AlFe₅Si₄ (P4/mmm), (101) face, film thickness 5.4 Å
functional: r²SCAN
net magnetic moment μ: 0.60 Bohr magnetons per atom